First-principles data

With DFT-PBE, we obtain for the (100) surface of ZrTiO4 (space group I-4m2) (3.9 Å film) a mean distance to the nearest neighbour of 1.912 Å, a distance between the film's outermost nuclei of 3.254 Å and a shortest distance between two atoms of 1.794 Å.

Calculations on Cs3KTa2Cl12 (space group P-4m2) with DFT-PBE yield a formation energy of -1.67 eV per atom.

Calculations on Cd8Se5Te3 (space group Cm) with hybrid DFT (HSE06) yield a calculated widest gap near the Fermi level of 1.111 eV and a calculated gap between filled and empty levels of 1.111 eV.

With rev-vdW-DF2, we obtain for the rh-In2O3(0001) surface (7.4 Å slab) a calculated smallest direct gap of 1.487 eV. As measured, bulk In2O3 (cubic, Ia-3) has a band gap of 2.8 eV (direct).

With TPSS, we obtain for the beta-Si3N4(0001) surface (7.3 Å slab) an ionization energy of 5.77 eV.

Calculations on As_Ge in GeSi7 (space group R3m) (+1% (0001) biaxial strain ({111} of the parent cubic lattice), 1 out of 4 replaced) with GFN1-xTB (tight binding) yield a calculated widest gap near the Fermi level of 0.205 eV and a calculated gap between filled and empty levels of 0.000 eV.

With DFT-PBE, we obtain for H_i^× in VGe3 (space group Pm-3n) (32-atom host supercell) a density of states within about 0.4 eV of the Fermi level of 0.593 states/eV per atom, a spin polarisation near the Fermi level of -17.46 %, a net spin moment of the cell of 11.91 μB and a largest spin moment on one atom of 1.586 μB.

Calculations on the cubic HgTe(110) surface (space group F-43m) (7.0 Å slab) with DFT-PBE yield a mean distance to the nearest neighbour of 2.824 Å, a distance between the film's outermost nuclei of 5.058 Å and a shortest distance between two atoms of 2.812 Å.

With RPBE, we obtain for Si3As4 (space group P-43m) a shear modulus (Hill average) of 36.96 GPa, a Young's modulus (Hill average) of 89.85 GPa, an elastic constant C11 of 89.62 GPa, an elastic constant C12 of 34.12 GPa, an elastic constant C44 of 44.78 GPa and a Poisson's ratio (Hill average) of 0.215.

Calculations on an atomically thin sheet of ZrTe2 with PW91 yield a calculated band gap of 0.00 eV.

With PET-OMat-S (machine-learned potential), we obtain for the (110) surface of tetrataenite (NiFe) (10.5 Å slab) a surface energy of 2.48 J/m².

Calculations on Al2In2PAs2Sb (space group Pmm2) with DFT-PBE yield a volume of 27.1 Å³ per atom.